Simulation summary

crystal  space group  method  DOS within ~0.2 eV of E_F [states/eV per atom]
Ti3V2C5  C2/m  r2SCAN+rVV10  0.323